## BaYCo₄P₄ (P4/mmm, no. 123), at p = 3 GPa
r2SCAN meta-GGA results
C33: 172.2 GPa
C44: 83.73 GPa
ν (Hill average): 0.249
longitudinal wave speed c_L in a polycrystal: 6.104 km/s
polycrystalline transverse sound velocity: 3.531 km/s
θ_D from elastic constants: 471.4 K